We ran HSE06 + spin-orbit coupling on conduction electrons in Ba2TiSnO6 (barium titanium tin oxide) (space group Fm-3m, No. 225) and found that its thermopower S with 1e+21 carriers/cm³ at 900 K is -227 μV/K.
When conduction electrons in tellurobismuthite (Bi2Te3) is calculated with r²SCAN + spin-orbit coupling (remark: The undoped crystal's own electrons and holes change the coefficient by 10 μV/K or more up to 10¹⁹ per cm³ at 300 K, up to 10¹⁹ at 600 K and up to 10²⁰ at 900 K, and the second set's often at heavier doping and lower temperature too. Those values, of which some even have their sign reversed, hang on the gap, and on giving electrons and holes the same relaxation time. r2SCAN usually makes a gap too narrow. HSE06 gives these bands a gap of 0.09 eV), the thermopower S with 1e+18 carriers/cm³ at 900 K is 11 μV/K and the thermopower S with 1e+19 carriers/cm³ at 900 K is -6 μV/K.
When conduction electrons in 19H-SiC is calculated with HSE06 + spin-orbit coupling, the thermopower S with 1e+18 carriers/cm³ at 900 K is -612 μV/K, the thermopower S with 1e+19 carriers/cm³ at 900 K is -415 μV/K, the thermopower S with 1e+20 carriers/cm³ at 900 K is -224 μV/K and the thermopower S with 1e+21 carriers/cm³ at 900 K is -82 μV/K.
When p-type carriers in quaternary Heusler TiFeCoAl is calculated with HSE06 + spin-orbit coupling, the thermopower S with 1e+18 carriers/cm³ at 900 K is 703 μV/K, the thermopower S with 1e+19 carriers/cm³ at 900 K is 511 μV/K, the thermopower S with 1e+20 carriers/cm³ at 900 K is 317 μV/K and the thermopower S with 1e+21 carriers/cm³ at 900 K is 152 μV/K.
We ran HSE06 + spin-orbit coupling on holes in Hg3SiS2F6 (space group P-3m1) and found that its thermopower S with 1e+18 carriers/cm³ at 900 K is 828 μV/K, its thermopower S with 1e+19 carriers/cm³ at 900 K is 629 μV/K, its thermopower S with 1e+20 carriers/cm³ at 900 K is 432 μV/K and its thermopower S with 1e+21 carriers/cm³ at 900 K is 238 μV/K.
We ran r²SCAN + spin-orbit coupling on conduction electrons in Na3NpO4(OH)2 (space group Fdd2, No. 43) (remark: The undoped crystal's own electrons and holes change the coefficient by 10 μV/K or more up to 10¹⁸ per cm³ at 600 K and up to 10²⁰ at 900 K, and the second set's often at heavier doping and lower temperature too. Those values, of which some even have their sign reversed, hang on the gap, and on giving electrons and holes the same relaxation time. r2SCAN usually makes a gap too narrow. HSE06 gives these bands a gap of 3.14 eV; The electrons are so heavy that they may hop rather than move in bands, which the calculation assumes) and found that its thermopower S with 1e+20 carriers/cm³ at 900 K is -407 μV/K and its thermopower S with 1e+21 carriers/cm³ at 900 K is -215 μV/K.
When p-type carriers in Zn4B6O12S (space group I-43m, No. 217) is calculated with HSE06 + spin-orbit coupling, the thermopower S with 1e+18 carriers/cm³ at 900 K is 901 μV/K, the thermopower S with 1e+19 carriers/cm³ at 900 K is 703 μV/K, the thermopower S with 1e+20 carriers/cm³ at 900 K is 504 μV/K and the thermopower S with 1e+21 carriers/cm³ at 900 K is 307 μV/K.
When p-type carriers in AgAuAl2O4 (silver gold aluminum oxide) (space group P-6m2, No. 187) is calculated with r²SCAN + spin-orbit coupling (remark: The undoped crystal's own electrons and holes change the coefficient by 10 μV/K or more up to 10¹⁸ per cm³ at 600 K and up to 10¹⁹ at 900 K, and the second set's often at heavier doping and lower temperature too. Those values hang on the gap, and on giving electrons and holes the same relaxation time. r2SCAN usually makes a gap too narrow. HSE06 gives these bands a gap of 1.36 eV), the thermopower S with 1e+18 carriers/cm³ at 900 K is 19 μV/K.
When conduction electrons in ScSnSe3 (scandium tin selenide) (space group Cmc21, No. 36) is calculated with HSE06 + spin-orbit coupling, the thermopower S with 1e+20 carriers/cm³ at 900 K is 5 μV/K.
We ran HSE06 + spin-orbit coupling on conduction electrons in Cs3BAs2 (space group C2/c, No. 15) and found that its thermopower S with 1e+21 carriers/cm³ at 900 K is -103 μV/K.
We ran HSE06 + spin-orbit coupling on conduction electrons in ordered SnTe0.2S0.8 (space group C2/m, No. 12) and found that its thermopower S with 1e+18 carriers/cm³ at 900 K is 8 μV/K and its thermopower S with 1e+21 carriers/cm³ at 900 K is -82 μV/K.
We ran r²SCAN + spin-orbit coupling on p-type carriers in HfAl4C4 (hafnium aluminum carbide) (space group P-3m1, No. 164) (remark: The undoped crystal's own electrons and holes change the coefficient by 10 μV/K or more up to 10²¹ per cm³ at 300 K, up to 10²¹ at 600 K and up to 10²¹ at 900 K, and the second set's often at heavier doping and lower temperature too. Those values, of which some even have their sign reversed, hang on the overlap, and on giving electrons and holes the same relaxation time. r2SCAN can close a real gap) and found that its thermopower S with 1e+18 carriers/cm³ at 900 K is -1 μV/K and its thermopower S with 1e+19 carriers/cm³ at 900 K is -1 μV/K.